First-principles data

Compound  Symmetry  System  Theory  Remark  Result
amorphous oxide with a metal composition of In:Ga:Zn = 3:1:1  -  Ga atom (bonded to 4 O at 1.80 to 1.92 Å), no defects, quench #7  LAK on r²SCAN geometries  such values missed their lab check; a learned potential made the glass  quadrupole coupling C_Q of ⁷¹Ga 24.4 MHz
CH4 on the α-quartz SiO2(10-10) surface with a vicinal silanol density of 7.6 per nm²  -  adsorbed as the whole molecule, 0.76 per square nanometre  RPBE-D3//r²SCAN+rVV10  the same calculation in r2SCAN+rVV10 missed its lab check  adsorption energy (negative if bound) -0.14 eV
GeS2 in the amorphous state  -  reaction Ge-S + H2 → Ge-H + H-S of one molecule with one Ge-S bond, single reaction site picked for a low TS: breaking bond 2.25 Å, first shell of attacked Ge 4 S, first shell of leaving S 2 Ge, angle at leaving atom 104°  transition-state theory on r²SCAN+rVV10  not checked against measurements; a learned potential made the glass; other bonds change too; the highest of 2 saddles; rough, as the saddle's unstable mode wasn't resolved; includes a lasting rearrangement of the glass; a higher saddle may lie on the way; no tunnelling or back reaction  log10 of the rate per bond in s⁻¹ (in equilibrium with the gas at 1 bar, 400 °C) 1.2; log10 of the rate per bond in s⁻¹ (in equilibrium with the gas at 1 bar, 900 °C) 3.6
alpha-Al2O3  R-3c  N on O's site next to a vacancy of O, net spin 1 μB at charge +2 and 0 μB at charge +1, in a metastable form at charge +1  HISS + one-dimensional multiphonon theory with HSE06 coupling  depends on where the coupling is taken; such values missed their lab check badly, and real capture can be far faster  direct multiphonon capture cross-section at 300 K (hole capture at charge +1) 4e-19 cm²
HfO2  Pca21  La on Hf's site next to Y on Hf's site, charge -1, spin 1/2, about C1 symmetry, nucleus: O with 3 Hf at 2.11 to 2.24 Å and 1 La at 2.43 Å, 4.59 Å from the atom with the most spin  HSE06  this charge is never the stable one; the electron may be partly the host's own  isotropic ¹⁷O hyperfine coupling a -3.49 MHz; axial ¹⁷O hyperfine coupling b (A∥ = a + 2b) -2.60 MHz; quadrupole coupling eQVzz/h of ¹⁷O -1.61 MHz; field-gradient asymmetry η 0.87; net spin on the atom (in its Voronoi cell) 0.014 electrons; net s spin on the atom (in its PAW sphere) 0.001 electrons
β-Ga2O3  C2/m  defect pair of an In substitutional on Ga and an O self-interstitial (In_Ga–O_i), -2 charge state, on the oxygen site coordinated by 3 Ga at 1.84 to 1.94 Å and the gallium site coordinated by 6 O at 1.94 to 2.07 Å  r²SCAN  such values missed their lab check, which had only other elements  initial-state Ga 2p binding-energy shift from the perfect crystal (one atom 1.9 Å from the defect's centre) -0.95 eV; initial-state Ga 2p binding-energy shift from the perfect crystal (one atom 2.4 Å from the defect's centre) -0.64 eV; initial-state Ga 2p binding-energy shift from the perfect crystal (one atom 2.9 Å from the defect's centre) -1.12 eV; initial-state Ga 2p binding-energy shift from the perfect crystal (one atom 3.0 Å from the defect's centre) -0.96 eV
Ag at the symmetric [1-100] tilt grain boundary with (11-22) boundary plane in hcp Ru  -  solute on the Ru site 1.2 Å away from the interface plane, boundary area of 0.95 nm² per solute atom  r²SCAN  this method missed its lab check  segregation energy from a substitutional site in bulk Ru (negative if bound) -0.25 eV
amorphous oxide with a metal composition of In:Ga:Zn = 5:1:6  -  In atom (with a share of the trapped electrons; neighbours O at 2.11, 2.14, 2.23 and 2.51 Å; nearest metal Zn at 2.83 Å; 1.56 Å from the defect) at an O vacancy with one H 3.3 Å away (charge -1; as H on metal; the missing O was bonded to 2 In and 2 Zn; the metals nearest to the vacant site are In at 1.6 Å, Zn at 1.8 Å, Zn at 2.0 Å, Zn at 2.3 Å and Zn at 3.6 Å)  LAK on r²SCAN geometries  such values missed their lab check, which had only other elements; a learned potential made the glass; it may ionize in a larger cell; metals trap two of the electrons, and in HSE06 such forms are almost never as stable as charge +1  quadrupole coupling C_Q of ¹¹⁵In 278 MHz; field-gradient asymmetry η 0.44
Ge(100)-(2×1), with one H on each dimer atom  -  etch step (*Ge)2(*GeH)Ge• + NF3(g) → (*Ge)2(*GeH)GeF + NF2(g) (the dangling bond taking F from NF3), 1.28 nm² cell  HSE06-D3(BJ)//r²SCAN+rVV10  not checked against measurements  adsorption energy before reaction (negative if bound) -0.13 eV; reaction energy (from the separated reactants to the separated products) -2.27 eV; reaction energy (from the separated reactants to the adsorbed products, before desorption) -2.40 eV; desorption energy of the gaseous product 0.13 eV
isolated slab of 6 cation layers cut parallel to the (100) plane of β-Ga2O3 (space group C2/m)  -  indexed with a 12.2 × 3.0 × 5.8 Å unit cell, 2×1 lateral cell, unpassivated faces, 1 In at Ga sites per 35 Å² cell, dopants in the innermost layers  one-shot HSE06 on r²SCAN+rVV10 orbitals and geometries  not checked against measurements  solution energy (taking up bixbyite In2O3 and giving off β-Ga2O3) 0.287 eV per In
amorphous gallium-zinc oxide (2:1 Ga:Zn)  -  O atom (bonded to 2 Ga and 1 Zn; to 3 Ga and 1 Zn without the defect; 2.20 Å from the defect) at an O vacancy (charge 0; the missing O was bonded to 3 Ga; nearest metals Ga at 1.3 Å, Ga at 1.8 Å, Ga at 2.9 Å, Zn at 3.4 Å and Ga at 3.5 Å)  HSE06 on r²SCAN geometries  such values missed their lab check; a learned potential made the glass; includes a lasting rearrangement of the glass  quadrupole coupling C_Q of ¹⁷O 5.38 MHz
amorphous indium-zinc oxide (1:1 In:Zn)  -  O atom (bonded to 2 In and 2 Zn; 3.03 Å from the defect) at interstitial H (charge +1; as a hydroxyl; nearest metals Zn at 2.3 Å, Zn at 2.3 Å, Zn at 2.6 Å, In at 2.6 Å and In at 2.8 Å)  r²SCAN  such values missed their lab check; a learned potential made the glass  quadrupole coupling C_Q of ¹⁷O -2.03 MHz; field-gradient asymmetry η 0.48
(In, Ta) co-doped rutile TiO2 with 1 In and 1 Ta on Ti sites in 16 formula units  -  space group Cm, lowest-energy configuration sampled, fully relaxed at zero pressure, a ≤ b in the parent rutile frame  PBEsol  not checked against measurements; the rutile cell can't hold a distortion that may lower it; functionals disagree on how polar it is; the cell is polar, so this may be a frozen ferroelectric's response; undoped rutile TiO2 comes out much too soft; includes local shifts around the defects  ionic polarization from formal charges 10.3 μC/cm²
ion-pair process e⁻ + Cr(CO)4(NH3) → [Cr(CO)3(NH3)]⁻ + [CO]⁺ + e⁻ (gas phase)  -  -  r²SCAN-D4//ωB97X-D3(BJ)  not checked against measurements; the double hybrid and the other functionals disagree  thermochemical threshold energy at 0 K 14.70 eV
reaction Rh(hfac)* + H* → Rh* + Hhfac* on Rh(100)  -  Hhfac: hexafluoroacetylacetone (enol), hfac: hexafluoroacetylacetonate  harmonic transition-state theory on RPBE//rev-vdW-DF2  -  log10 of the backward rate constant in s⁻¹ (300 °C, per site at unit coverages) 3.7
amorphous In-Zn oxide (In:Zn = 1:5)  -  Zn atom (bonded to 4 O; 3.77 Å from the defect) at an O vacancy with one H 2.2 Å away (charge -1; as H on metal; the missing O was bonded to 4 Zn; the metals nearest to the vacant site are Zn at 1.6 Å, Zn at 1.6 Å, Zn at 1.9 Å, Zn at 2.3 Å and Zn at 3.4 Å)  r²SCAN  not checked against measurements; a learned potential made the glass; it may ionize in a larger cell; metals trap two of the electrons, and in HSE06 such forms are almost never as stable as charge +1; without the cell's charged background, about 0.2 eV higher per unit of positive charge; with the core hole its sign may differ  initial-state Zn 1s binding-energy shift (relative to its element's mean in the defect-free film) 0.00 eV; initial-state Zn 1s binding-energy shift (relative to the same atom without the defect) -0.11 eV
FSG (SiOF) with 7 at.% F (modeled as Si36F8O68)  -  reaction Si-O + HBr → Si-Br + H-O of one molecule with one Si-O bond, for one representative 1.62 Å Si–O bond, attacked Si coordinated by 4 O, leaving O by 2 Si, Si–O–Si angle 142°  r²SCAN+rVV10  the glass is a bond-switching model; the highest of 2 saddles  zero-point correction to the transition-state energy (relative to the free gas and the empty glass) 0.01 eV
ScF3 bulk phase  Pm-3m  etch reaction ScF3(s) + DME(g) → ScF3(DME)(g) (DME = 1,2-dimethoxyethane)  r²SCAN+rVV10  -  overall reaction energy per atom removed 1.76 eV
interstitial hydrogen near the interface between amorphous Al2O3 and monolayer MoS2  -  site in a-Al2O3 at 5.7 Å from interface no. 2, bound to 1 O in the +1 state and to 2 Al in the -1 state  r²SCAN+rVV10  one site in one model; shallow levels aren't counted; its depth differs with its charge  stable charge across the gap of monolayer MoS2 1 e
Si4O5N2 in the amorphous state  -  reaction Si-O + H2 → Si-H + H-O of one molecule with one Si-O bond, at one 1.65 Å bond picked for a low transition state and for a low product, with the attacked Si bonded to 2 O and 2 N, and the leaving O to 2 Si at an angle of 91° to the bond, at the transition state  r²SCAN+rVV10  a learned potential made the glass; other bonds change too  imaginary wavenumber with the rest of the glass held still 1108 cm-1; distance from the attacked Si to the leaving O 1.86 Å; distance from the attacked Si to the molecule's attacking H 1.66 Å; distance from the molecule's attacking H to the transferred H 0.99 Å; distance from the leaving O to the transferred H 1.29 Å
Ga7AlAs8  F-43m  Sn substitutional on Ga (Sn_Ga), ordered alloy, lattice site 4a, coordination shell As ×4 at avg. 2.46 Å, best-case growth for forming this defect, Δμ(Sn) = 0 eV, Δμ(Ga) = -0.75 eV w.r.t. the pure elements  r²SCAN with HSE06 band edges  not checked against measurements  formation energy with Fermi level at valence band top (charge +1) -0.49 eV; formation energy with Fermi level at valence band top (charge -1) 3.20 eV; formation energy with Fermi level in mid gap 0.25 eV
amorphous oxide with a metal composition of In:Ga:Zn = 4:1:1  -  O atom (neighbours Ga at 1.79 Å (which has 4 O), In at 2.05 Å (5 O), In at 2.22 Å (6 O)), defect-free quenched configuration #5, spectral broadening 1 eV, measured ZnO peak used as the energy calibration standard  LAK with a full core hole on r²SCAN geometries  not checked against measurements; a learned potential made the glass  peak cross-section of the O K-edge absorption (1st of 4 peaks) 0.98 Mb; peak cross-section of the O K-edge absorption (2nd of 4 peaks) 0.84 Mb; peak cross-section of the O K-edge absorption (3rd of 4 peaks) 0.67 Mb; peak cross-section of the O K-edge absorption (4th of 4 peaks) 0.43 Mb
polar orthorhombic (Pca21) Hf0.5Zr0.5O2 with Sc on 6.25% of the cation sites and H on 3.12% of the anion sites  -  zero external stress, single Hf15Zr15Sc2O62H2 SQS cell, concerted ferroelectric switching via tetragonal geometry  HSE06 on r²SCAN+rVV10 geometries  not checked against measurements  switching barrier 56.6 meV per formula unit
Ir in place of one Mo atom 0.7 Å below the stepped Mo(321) surface  -  -  BEEF-vdW on rescaled rev-vdW-DF2 geometries  the same calculation in rev-vdW-DF2 missed its lab check on pure metals  substitution energy (Ir taken from solid Ir, Mo returned to solid Mo) -0.46 eV; segregation energy (from the like site 4.0 Å deep, negative if this site is favored) -0.71 eV
HfSiO4  I41/amd  La on Hf's site next to P on Si's site, charge 0, atom: O with 1 P at 1.55 Å and 2 Hf at 2.20 to 2.30 Å, 1.5 Å from the defect  PBEsol ΔSCF on r²SCAN geometries  such values missed their lab check  core-level O 1s binding-energy shift (relative to the perfect crystal) 1.03 eV
amorphous InGaZnO4  -  O vacancy (charge 0)  r²SCAN  not checked against measurements; a learned potential made the glass; with the core hole its sign may differ; some sites may ionize in a larger cell; some sites include a lasting rearrangement of the glass  initial-state O 1s binding-energy shift (averaged over the O within 4 Å of the defect, relative to the same atoms without it, mean over 64 sites) 0.03 eV; initial-state O 1s binding-energy shift (averaged over the O within 4 Å of the defect, relative to the same atoms without it, lowest of 64 sites) -0.17 eV; initial-state O 1s binding-energy shift (averaged over the O within 4 Å of the defect, relative to the same atoms without it, highest of 64 sites) 0.24 eV; scatter (1σ) of the initial-state O 1s binding-energy shift (among 64 sites, each averaged over the O within 4 Å of the defect, relative to the same atoms without it) 0.08 eV
beta-Si3N4 (0001) surface, 6.0 NH2/nm² + 6.0 NH/nm²  -  reaction Hf-N-H* + TiCl4 → Hf-N-TiCl3* + HCl (next cycle's ligand exchange; following N-H* + HfCl4 → N-HfCl3* + HCl and then N-HfCl3* + NH3 → N-HfCl2(NH2)* + HCl and then N-HfCl2(NH2)* + NH3 → N-HfCl(NH2)2* + HCl and then N-HfCl(NH2)2* + NH3 → N-Hf(NH2)3* + HCl; the grafted Hf is bonded to one N and two NH2 of the surface), cell cross-section 1.50 nm² parallel to the surface  rev-vdW-DF2//r²SCAN+rVV10  r2SCAN+rVV10 missed its lab check on barriers; a higher saddle may lie on the way; a lower path may exist; the saddle covers only a later part of the step; the saddle covers only part of the step; the saddle may be that of another motion  reverse barrier (from the adsorbed products) 0.81 eV
amorphous GeSe2  -  reaction Se-Se + CH3OH → Se-OCH3 + H-Se of one molecule with one Se-Se bond, at one 2.38 Å bond picked for a low transition state, with the attacked Se bonded to 1 Ge and 1 Se, and the leaving Se to 1 Ge and 1 Se at an angle of 96° to the bond, with the molecule beside it, before it reacts  r²SCAN+rVV10  a learned potential made the glass  distance from the attacked Se to the leaving Se 2.37 Å; distance from the attacked Se to the molecule's O 3.65 Å; distance from the molecule's O to the transferred H 0.97 Å; distance from the leaving Se to the transferred H 2.73 Å
the reaction Ni(acac)* → Ni* + acac* on Al-terminated NiAl(100)  -  acac: acetylacetonate  rev-vdW-DF2  the saddle is mainly another motion than the bond's breaking  Ni-O distance in the transition state (breaking bond) 2.24 Å; magnitude of the transition state's imaginary frequency (rigid slab) 154 cm-1; net Bader charge on the adsorbate in the transition state -3.53 e; zero-point correction to the forward barrier -0.02 eV
gas-phase silylation reaction Mo(N(CH3)2)4 + SiH2Cl2 → Mo(N(CH3)2)3(SiHCl2) + HN(CH3)2  -  -  transition-state theory with Eckart tunneling on PW6B95-D3(BJ)//ωB97X-D3(BJ)  not checked against measurements; part of the path wasn't followed, so the barrier may be higher  log10 of the rate constant in cm³ molecule⁻¹ s⁻¹ (100 °C, high-pressure limit) -27.4; log10 of the rate constant in cm³ molecule⁻¹ s⁻¹ (200 °C, high-pressure limit) -24.8; log10 of the rate constant in cm³ molecule⁻¹ s⁻¹ (300 °C, high-pressure limit) -23.0; log10 of the rate constant in cm³ molecule⁻¹ s⁻¹ (400 °C, high-pressure limit) -21.8
wurtzite AlN  P6_3mc  defect pair of a C substitutional on N and a Ti substitutional on Al (C_N–Ti_Al), charge -1, spin 1/2, about Cs symmetry, nucleus: Al with 3 N at 1.91 to 1.92 Å and 1 C at 1.92 Å, 3.0 Å from the atom with the most spin  PBEsol on HSE06 geometries  the isotropic part lacks core polarization  isotropic ²⁷Al hyperfine coupling a -4.70 MHz; axial ²⁷Al hyperfine coupling b (A∥ = a + 2b) 0.46 MHz
single magnesium adatom at the B-type step edge, with its triangular microfacet, on hafnium (0001)  -  -  transition-state theory on PBEsol  the same calculation in r2SCAN+rVV10 missed its lab check on barriers  rate per path of hopping along the step's foot (25 °C) 1.5e+08 s⁻¹; rate per path of hopping along the step's foot (100 °C) 1.1e+09 s⁻¹; rate per path of hopping along the step's foot (250 °C) 1.1e+10 s⁻¹; rate per path of hopping along the step's foot (400 °C) 3.7e+10 s⁻¹